Computed values

| crystal | symmetry | case | method | remark | result |
|---|---|---|---|---|---|
| aqueous conversion of [Hf(C2H5NO2)(OH)2(H2O)3]²⁺ (distorted pentagonal bipyramidal, singlet, ligand bound by 2 carboxyl O, protonated at amine N) to [Hf(C2H5NO2)(OH)2(H2O)4]²⁺ (capped trigonal prismatic, singlet, ligand bound by 1 carboxyl O, protonated at amine N) | - | balanced by liquid water; ligand, in any protonation state: glycinate | ωB97M-V/SMD//B3LYP-D4 with no outer waters | not checked against measurements | standard Gibbs energy difference (products − reactants) at 25 °C 16.4 kJ/mol |
| diamond cubic Si | Fd-3m | F-F pair (F_i–F_i), charge 0, C2h symmetry, atom: the other of the defect's two F, with 2 Si as neighbours | DFT (r2SCAN) | further local modes may be missing | largest principal self-force constant with all other atoms frozen 15.4 eV/Å²; intermediate principal value of the onsite force-constant tensor Φii (all other atoms clamped) 9.83 eV/Å²; on-site force constant along the softest direction (all other atoms fixed) 1.52 eV/Å² |
| gas-phase dissociative electron attachment e⁻ + Rh(allyl)3 → Rh(allyl)2 + allyl⁻ | - | - | ωB97M-V//ωB97X-D3(BJ) | not checked against measurements | thermochemical reaction threshold ΔE(0 K) 1.55 eV |
| amorphous Si2N2O (1.7 NH2/nm², 3.4 OH/nm², 3.4 NH/nm²) | - | reaction O-H* + MoOCl4 → O-MoOCl3* + HCl, A = 1.18 nm², P = 10 Pa | transition-state theory on optB88-vdW//r2SCAN+rVV10 | r2SCAN+rVV10 missed its lab check on sticking probabilities; its edge-sharing tetrahedra may be unusually reactive; one patch of a glass that a learned potential made; the slab has a lower form | Arrhenius parameter Ea for the rate constant from the adsorbed state at 250 °C 0.32 eV; log10 of the first-order rate constant for reaction of the adsorbed species, in s⁻¹, at 250 °C 8.5; log10 of the fraction of impinging molecules that react at 250 °C 0.0 |
| gas-phase dissociative electron attachment e⁻ + SeCl(OMe) → Se(OMe)⁻ + Cl | - | - | CCSD(T)//ωB97X-D3(BJ) | not checked against measurements | thermochemical reaction threshold ΔE(0 K) 0.77 eV |
| gaseous AuF2⁺ | - | triplet, cation of: gold difluoride | r2SCAN-D4//ωB97X-D3(BJ) | the singlet is spin-contaminated, so the true gap is probably about twice this | singlet energy relative to the triplet (without ZPE) 0.06 eV |
| W(110) at a terrace loading of 5.3 Cl/nm² | - | etch step *WOCl + *Cl → WOCl2(g) (the W is an adatom, and takes Cl from the terrace), surface area of 1.13 nm² per cell | rev-vdW-DF2//r2SCAN+rVV10 | not checked against measurements; the open-shell product is less sure | ΔE_rxn (to separated products) 5.38 eV; reaction energy of the product desorption step 4.67 eV; product desorption energy, starting from its lowest-energy adsorption mode found 5.12 eV |
| polar orthorhombic (Pca21) HfO2 with Mg on 3.12% of the cation sites and compensating vacancies on 1.56% of the O sites | - | (111) film at 0% biaxial strain, one quasi-random Hf31MgO63 cell, single domain, axis 1 the long one and 3 along the polarization as counted from fluorite | DFT (r2SCAN) | not checked against measurements | effective piezoelectric coefficient d33,f of a clamped film along the film normal -1.89 pm/V |
| wurtzite GaN | - | vacancy-Fe pair (V_N–Fe_Ga), charge +1, spin 5/2, about Cs symmetry, nucleus: Ga with 4 N at 1.94 to 1.95 Å, 3.19 Å from the atom with the most spin, mean of 2 alike | r2SCAN on HSE06 geometries | the sign means little, as η is near 1 | ⁶⁹Ga quadrupolar coupling constant CQ 4.24 MHz |
| single gas-phase pair of neutral Cd and In atoms | - | lowest state found, impact parameter b = 0, vs. Ecm | scalar-relativistic Hartree-Fock | not checked against measurements | distance of closest approach at 1000 eV 0.719 angstrom; distance of closest approach at 3000 eV 0.520 angstrom |
| aqueous cleavage of the Si-O bond of SiF2-O in the ring SiF2O(SiH2O)4 (a cluster model of SiO2) by HF2⁻ | - | 3 additional explicit water molecules, 1 M etchant, associative mechanism | ωB97M-V/SMD//B3LYP-D4 | this method missed its lab check | activation free energy at 25 °C (largest rise from the reactants or any earlier minimum) 23.9 kJ/mol; log₁₀(k_TST/s⁻¹) per bond (25 °C, [etchant] = 1 M) 8.6; Eyring log(k2/M⁻¹ s⁻¹) per bond at 25 °C and infinite dilution 8.6 |
| gas-phase reaction Sc(vinyl)3 → ScH(vinyl)2 + C2H2 | - | - | PBE0-D3(BJ) | - | magnitude of the imaginary vibrational frequency at the first-order saddle point 369 cm⁻¹; TS C-H bond distance (cleaving bond) 2.082 angstrom; TS Sc-C bond distance (cleaving bond) 2.426 angstrom; d(Sc-H) of the forming bond in the transition state 1.862 angstrom |